Computed values

SiOₓ glass (x = 1.5, simulated as Si<sub>44</sub>O<sub>66</sub>), reaction Si-O + NH3 → Si-NH2 + H-O of one molecule with one Si-O bond, single typical bond, r = 1.62 Å, nearest neighbors 3 O + 1 Si for the attacked Si and 2 Si for the leaving O, θ(Si–O–Si) = 150° by r2SCAN on r2SCAN+rVV10 geometries (remark: the same calculation in r2SCAN+rVV10 missed its lab check on reaction energies; the glass is a bond-switching model; other bonds change too) => reaction energy (from the free gas and the empty glass, negative if favourable) 1.39 eV
Ga vacancy near the SiO<sub>2</sub> interface on both polar faces of GaN, 5.9 Å into GaN from interface 1, Ga-polarity (0001) face of GaN touching SiO<sub>2</sub>, 4 bonds to N by HISS (remark: one site in one model; a metastable level in HSE06; the defect moves or rebonds away from this site; not converged with the cell's size; an unsure charge correction; the same calculation in HSE06 missed its lab check) => transition level above valence band of GaN (+3/0) 1.06 eV
added Co atom in a-MgSiO<sub>3</sub>, in the +1 charge state, mean over the most stable site of each cell by r2SCAN meta-GGA (remark: a learned potential made the glass) => Bader charge of Co 0.74 e, net spin moment 2 μB
hydroxylated α-cristobalite SiO<sub>2</sub>(101) (single silanols, 4.9 OH/nm²), reaction O-Ge(OMe)3* + Te(SiMe3)2 → O-Ge(OMe)2(Te(SiMe3))* + SiMe3(OMe) (ligand swap with a co-reactant; following O-H* + Ge(OMe)4 → O-Ge(OMe)3* + MeOH; the grafted Ge is bonded to one O of the surface), 1.63 nm² supercell by r2SCAN+rVV10 (remark: so low a frequency is only rough) => lower bound on the transition state's imaginary frequency 60 cm-1
β-Si<sub>3</sub>N<sub>4</sub>(10-10) slab terminated by 4.5 NH<sub>2</sub> and 4.5 NH per square nanometer of surface, surface N atom (bonded to 2 H and Si, and to Hf of the adsorbate; donating an H bond to N; level with the adsorbate-free surface's top heavy atom; one of 2 alike) beside intact adsorbed Hf(NMe2)4, surface coverage 0.76 nm⁻² by r2SCAN+rVV10 => shortest bond length N-H 1.02 Å, longest bond length N-H 1.03 Å, bond length N-Si 1.75 Å, bond length N-Hf (to the adsorbate) 2.40 Å, hydrogen-bond length from H to its acceptor (donated to N) 1.99 Å
a-InGaZnO<sub>4</sub> obtained at a quenching rate of 3 K ps⁻¹, hydroxyl's H at interstitial H (charge -1; with two electrons trapped on metals) by r2SCAN meta-GGA (remark: such values missed their lab check, which had only other elements; a learned potential made the glass; some sites may ionize in a larger cell; some sites aren't minima in HSE06; most sites include a lasting rearrangement of the glass; most sites are probably less stable than at charge +1) => size of the quadrupole coupling C_Q of ²H (mean over 33 sites) 0.235 MHz, size of the quadrupole coupling C_Q of ²H (lowest of 33 sites) 0.136 MHz, size of the quadrupole coupling C_Q of ²H (highest of 33 sites) 0.312 MHz, scatter (1σ) of the size of the quadrupole coupling C_Q of ²H (over 33 sites) 0.050 MHz, size of the quadrupole coupling C_Q of ²H (mean over the 4 sites where its O is bonded to 1 Ga and 1 Zn) 0.217 MHz, size of the quadrupole coupling C_Q of ²H (mean over the 4 sites where its O is bonded to 2 In and 1 Zn) 0.241 MHz
sapphire (Al<sub>2</sub>O<sub>3</sub>), Zr<sub>Al</sub>–F<sub>O</sub> center, lowest-energy configuration for each charge state by r2SCAN meta-GGA (remark: the supercell may bias an open shell's anisotropy; not checked against measurements) => lowest principal value of the elastic dipole (positive if it expands the crystal) (charge +1, Fermi level at the valence band top) 15.7 eV, middle principal value of the elastic dipole (positive if it expands the crystal) (charge +1, Fermi level at the valence band top) 18.6 eV, highest principal value of the elastic dipole (positive if it expands the crystal) (charge +1, Fermi level at the valence band top) 30.5 eV
non-crystalline Hf<sub>2</sub>Si<sub>2</sub>O<sub>5</sub>N<sub>2</sub>, one He atom, at one cell's bottleneck, in a ring of 2 Hf, 6 Si, 1 N and 7 O atoms, centred 1.97 Å from the nearest atom of the undisturbed glass, closest contact He to O 2.19 Å by r2SCAN+rVV10 (remark: a learned potential made the glass) => length of the hop over the barrier 3.3 Å, largest net move of an atom of the glass in the hop over the barrier 0.2 Å, barrier of that single hop from its shallower side (at coarser settings) 0.02 eV, barrier of that single hop from its deeper side (at coarser settings) 0.63 eV
BaZrO3 in Pm-3m, cubic perovskite structure, in tension along [111], other stresses relaxed by r2SCAN meta-GGA (remark: not checked against measurements; in r2SCAN an instability sets in before the peak) => engineering tensile strain at the peak stress 52.5 %
bixbyite In2O3 in Ia-3, W on In's site next to a vacancy of In, charge +1, spin 1/2, on the In site with 6 O at a mean 2.18 Å and the In site with 6 O at a mean 2.19 Å, about C1 symmetry by DD-PBE0 on HSE06 geometries (remark: this charge is never the stable one) => net spin on all the In atoms -0.02 electrons, net spin on all the O atoms 1.02 electrons, net spin on all the W atoms 0.00 electrons
rutile GeO<sub>2</sub>, Si<sub>O</sub>, each chemical potential set to the energy per atom of the pure element by rev-vdW-DF2 with HSE06 band edges (remark: an unsure finite-size correction; not checked against measurements) => formation energy with Fermi level in mid gap 3.45 eV, most stable charge with Fermi level in mid gap 4 e
tetragonal W<sub>5</sub>Si<sub>3</sub> in #140, W<sub>5</sub>Si<sub>3</sub>-type crystal, [100] tensile test, cell otherwise free to relax by r2SCAN meta-GGA => lowest phonon frequency (of the zone-centre optical modes, negative if imaginary, at 15% tensile strain) 1.25 THz
WSi2 in I4/mmm, Rh migration by the vacancy mechanism, on Si's site, paired with a vacancy of Si by RPBE on r2SCAN geometries (remark: not checked against measurements; an upper bound; activation energies built on it missed their lab check) => migration barrier (within the (001) plane) 0.75 eV, upper bound on the migration barrier (in all three dimensions) 2.71 eV, top of the highest hop in which the guest moves (above the lowest guest-vacancy pair) 0.25 eV
HfZrO4 in Pc, Sr on Hf's site next to a vacancy of O, polar orthorhombic phase, Hf and Zr in alternate (001) planes, charge -1, spin 1/2, on the O site with 2 Hf and 1 Zr at a mean 2.11 Å, about C1 symmetry, nucleus: O with 2 Hf at 2.12 to 2.24 Å and 2 Zr at 2.15 to 2.21 Å, 2.21 Å from the atom with the most spin by r2SCAN on HSE06 geometries => quadrupole coupling eQVzz/h of ¹⁷O -1.24 MHz, net spin on the atom (in its Voronoi cell) 0.012 electrons
GaN(10-10):NH<sub>2</sub>,H (one NH<sub>2</sub> per top Ga, one H per top N) + 8.1 HCl nm⁻², 0.99 nm² surface cell by r2SCAN+rVV10 => mean Bader charge before the modification (lifted surface N bonded to 2 H of the added atoms) -1.31 e, mean Bader charge after the modification (lifted surface N bonded to 2 H of the added atoms) -1.13 e
thermal ALD of W on W(110) from Cp2WH2, then HCHO, doses: 10 Pa for 2 s then 100 Pa for 10 s, with 5 s purges by a mean-field microkinetic model on RPBE//rev-vdW-DF2 (worse than guessing on published processes) (remark: this model missed its lab check; the precursor already loosens a ligand as it lands; the model has no sink for the precursor's carbon, so any that stays limits growth; saturation is unsure, as dense layers rebuild the surface; no growth of W, with solid C favoured; that may be false, as this functional puts deposition too far uphill) => net W growth per cycle (100 °C) 0.00 atoms/nm², net W growth per cycle (200 °C) 0.00 atoms/nm², net W growth per cycle (300 °C) 0.00 atoms/nm², net W growth per cycle (400 °C) 0.00 atoms/nm²
trigonal Nb<sub>2</sub>N in #162, migration of the O interstitial, along the fastest diffusion direction, in the (001) plane by RPBE + harmonic transition-state theory on rescaled r2SCAN geometries and vibrations (remark: not checked against measurements) => log10 of the diffusivity in m²/s (100 °C) -27.3, log10 of the diffusivity in m²/s (400 °C) -17.8, log10 of the diffusivity in m²/s (800 °C) -13.4, activation energy of diffusion (Arrhenius slope at 400 °C) 1.57 eV, log10 of the diffusion prefactor D0 in m²/s (400 °C) -6.0
Cu<sub>2</sub>O(111) (clean surface), C atom (bonded to 3 H and Si; one of 2 alike) of intact adsorbed SiMe2(NMe2)2, surface coverage 0.81 nm⁻² by r2SCAN ΔSCF on r2SCAN+rVV10 geometries (remark: its lab check passed, but had no case like this; another termination may be more stable; the surface is metastable, as it has a lower form) => core-level C 1s binding energy (from the vacuum level of the adsorbate-free surface, calibrated to one measured line) 289.71 eV
clean (111) surface of iridium, surface Ir atom (bonded to H and 9 Ir, and to C and B of the adsorbate; 0.1 Å above the adsorbate-free surface's top heavy atom; one of 3 alike) beside intact adsorbed BMe3, surface coverage 0.98 nm⁻² by RPBE ΔSCF on r2SCAN+rVV10 geometries (remark: its lab check passed, but had no case like this; at best metastable, as a reacted form is lower) => core-level Ir 4f7/2 binding energy (from the Fermi level, calibrated to one measured line) 60.63 eV, core-level Ir 4f7/2 binding-energy shift (relative to the substrate's own line) -0.18 eV
reactant complex of the gas-phase reaction Ru(cyclo[CHCHCHCHN])(EtCp) + Si(OH)3(Si(OH)3) → Ru(Si(OH)3)(EtCp) + Si(OH)3(cyclo[NCHCHCHCH]), singlet; second reactant: a molecular model of an oxygen vacancy, which is an Si-Si bond; surface modeled: silica by PW6B95-D3(BJ)//ωB97X-D3(BJ) (remark: not checked against measurements) => enthalpy at 298 K relative to the separated reactants -53.9 kJ/mol
interstitial Ga near the interface of amorphous SiO<sub>2</sub> on amorphous InGaZnO<sub>4</sub> (model 2), 2.3 Å into the amorphous SiO2 from interface 2, bonded to 5 O at charge +3, bonded to 1 O at charge +1, Fermi level at the VBM of amorphous InGaZnO4, against α-Ga by HISS (remark: one site in one model; a hybrid's energy for a metal is a doubtful reference; not checked against measurements) => formation energy (charge +1) -2.59 eV
cubic RhAl in #221, nickel atoms randomly occupying rhodium lattice sites, c = 2.8/100 per lattice site, or 6% relative to Rh sites only, static ions, directional average by r2SCAN + Kubo-Greenwood on PBEsol geometries (remark: the extrapolation to zero broadening is over 20% unsure) => residual resistivity 13.5 μΩ cm, residual resistivity per defect concentration 4.8 μΩ cm per % of sites
beta-Ga<sub>2</sub>O<sub>3</sub> (010) (clean surface), surface O atom (bonded to 4 Ga; 1.6 Å below the adsorbate-free surface's top heavy atom) beside reacted H2 (split into H (on Ga) and H (on O)), surface coverage 0.73 nm⁻² by r2SCAN on r2SCAN+rVV10 geometries (remark: the surface is metastable, as it has a lower form; other products may be lower) => Bader charge of O (ground state) -1.30 e, Bader charge of O (with the core hole, counting its charge) -0.81 e
MgO in Fm-3m, interstitial Sn, in the lowest form on its migration path by HSE06 hybrid DFT (remark: not checked against measurements) => lowest principal value of the elastic dipole (positive if it expands the crystal) (charge +4, Fermi level at the valence band top) 37.2 eV, middle principal value of the elastic dipole (positive if it expands the crystal) (charge +4, Fermi level at the valence band top) 37.3 eV, highest principal value of the elastic dipole (positive if it expands the crystal) (charge +4, Fermi level at the valence band top) 39.7 eV
Ge(100)-(2×1), with one H on each dimer atom, reaction Ge-H* + SiH2Cl2 → Ge-SiH2Cl* + HCl (ligand exchange on a hydrogen-ended surface), 1.28 nm² cell by transition-state theory on HSE06-D3(BJ)//r2SCAN+rVV10 (remark: not checked against measurements) => log10 of the rate constant of crossing the barrier in s⁻¹ (from the adsorbed state, 300 °C) -1.5, log10 of the rate constant of crossing the barrier in s⁻¹ (from the adsorbed state, 400 °C) 0.7
h-BN in #194, B<sub>N</sub>–B<sub>N</sub> center, at the measured lattice, charge +1, spin 1/2, about Cs symmetry, nucleus: B with 2 N at 1.41 to 1.42 Å and 1 B at 1.62 Å, 1.62 Å from the atom with the most spin, mean of 2 alike by PBEsol on HSE06 geometries => isotropic ¹¹B hyperfine coupling a -9.05 MHz, axial ¹¹B hyperfine coupling b (A∥ = a + 2b) -0.69 MHz, quadrupole coupling eQVzz/h of ¹¹B 4.07 MHz, net spin on the atom (in its Voronoi cell) 0.001 electrons
hydroxylated anatase TiO2(001), with 4.7 terminal OH per nm², C atom (bonded to 2 H, N and C; one of 2 alike) of intact adsorbed trimethyl(pyrrolidino)silane, coverage 0.78 per nm² by r2SCAN on r2SCAN+rVV10 geometries (remark: the real surface's full reconstruction is left out; at best metastable, as a reacted form is lower) => Bader charge of C (ground state) 0.36 e, Bader charge of C (with the core hole, counting its charge) -0.79 e, adsorbate's gain of Bader electrons with the core hole (which overstates the charge transfer) 0.13, range of the initial-state C 1s shifts over the like atoms (highest less lowest) 0.10 eV
the aqueous cleavage of the Sn-O bond of Sn(OH)3-OIn(OH)2(H2O) (a cluster model of an oxide of In, Ga, Zn or Sn, such as IGZO or ITO) by HF with H3O⁺, 3 further explicit waters, etchant at 1 mol/L, its parts already together, a path on which the metal first binds the new group by ωB97M-V/SMD//B3LYP-D4 (remark: this method missed its lab check; the metal has fewer neighbors than in many solids, so may react far more easily than its film; the metal may hold too few waters; ωB97M-V's barriers on metals are below measured ones; forms with a further bridge, which can be much lower, were left out) => gas-phase electronic part of the Gibbs energy barrier at 25 °C -60.5 kJ/mol, continuum solvation part of the Gibbs energy barrier at 25 °C 114.4 kJ/mol, zero-point part of the Gibbs energy barrier at 25 °C -0.5 kJ/mol, thermal enthalpy part of the Gibbs energy barrier at 25 °C 1.1 kJ/mol
stibnite Sb<sub>2</sub>S<sub>3</sub> in #62, Ge<sub>S</sub>, Wyckoff 4c, CN = 3 (Sb), d<sub>avg</sub> = 2.75 Å, μ<sub>i</sub> = μ<sub>i</sub>(elemental phase) by rev-vdW-DF2 with HSE06 band edges (remark: not checked against measurements) => formation energy with Fermi level in mid gap 1.51 eV, most stable charge with Fermi level in mid gap 2 e
hexagonal wurtzite Zn<sub>0.67</sub>Mg<sub>0.33</sub>O(0001) slab between the Al-terminated (001) surfaces of two RhAl electrodes shorted together, t = 8 cation planes, ordered alloy with the scarcer cation in zigzag chains, RhAl (CsCl structure) with in-plane lattice set to the film's, uniformly polarized by HSE06 band edges on the r2SCAN+rVV10 line-up (remark: this method missed its lab check; the electrode is strained by up to 5.8%; an interface reacted; a band edge is near the Fermi level in r2SCAN+rVV10, so carriers may spill into the film) => electron barrier (interface that the polarization points away from) -0.37 eV, electron barrier (interface that the polarization points toward) 0.23 eV, hole barrier (interface that the polarization points away from) 3.81 eV, hole barrier (interface that the polarization points toward) 3.21 eV
dissociation of adsorbed CH<sub>3</sub>OH to adsorbed CH<sub>3</sub>O and H on Ru(0001) with 2.5 preadsorbed acetylacetonate ligands per nm², 1.59 nm² cell, acac: acetylacetonate by RPBE//rev-vdW-DF2 (remark: the clean surface's cell may differ in width) => energy of the transition state less that on the clean surface, both relative to the gas 0.96 eV
hexagonal V<sub>2</sub>AlC in #194, MAX phase, tensile loading along [0001] under uniaxial-stress conditions by r2SCAN meta-GGA => volume change (at 15% tensile strain) 10.6 %, volume change (at 17.5% tensile strain) 12.8 %, volume change (at 20% tensile strain) 15.1 %, volume change (at 22.5% tensile strain) 17.4 %, volume change (at 25% tensile strain) 19.8 %